First-principles data

At the r2SCAN+rVV10 with HSE06 band edges level, Au(111)/trigonal boria-structured B2O3(01−11) shows a Schottky barrier Φn of 3.84 eV.
According to r2SCAN+rVV10 with HSE06 band edges, a CoB(110) contact on orthorhombic SrZrO3(010) (remark: this method failed a lab check: a barrier's change between two metals on one substrate) has a Schottky barrier Φn of 1.82 eV and a Schottky barrier Φp of 3.48 eV.
According to r2SCAN+rVV10 with HSE06 band edges, a TaAs2(100) contact on AlInN2(010) [wurtzite (10-10)] (remark: this method failed a lab check: a barrier's change between two metals on one substrate) has a Schottky barrier Φn of 0.251 eV and a Schottky barrier Φp of 2.26 eV.
At the r2SCAN with HSE06 band edges level, ScGe on Si(001) shows a Schottky barrier Φn of 0.0390 eV and a Schottky barrier Φp of 1.08 eV.